First-principles data

When TiMoGe (space group P3m1) is calculated with PET-OMat-S (machine-learned potential), the E_f is 0.00 eV atom⁻¹.
When HgZnS2 (space group P3m1) is calculated with DFT-PBEsol, the E_f is -0.46 eV atom⁻¹.
We ran MACE-MPA-0 (machine-learned potential) on epsilon-Ni₃N and found that its E_f is 0.00 eV atom⁻¹.
We ran AM05 on MoSiC₂ (space group P4̄m2) (remark: doubtful: it includes the strain energy of another functional's geometry) and found that its E_f is 0.44 eV atom⁻¹.
When L12 Pt3In (space group Pm-3m) is calculated with DFT-PBEsol, the E_f is -0.37 eV atom⁻¹.
We ran PET-OMAD-S (machine-learned potential) on VTaNbC₃ (space group I4mm) and found that its E_f is -0.58 eV atom⁻¹.
We ran PET-OMAD-S (machine-learned potential) on CuIr (space group P4/mmm) and found that its E_f is 0.26 eV atom⁻¹.
We ran TPSS on MgZnSn (space group F4̄3m) and found that its E_f is -0.09 eV atom⁻¹.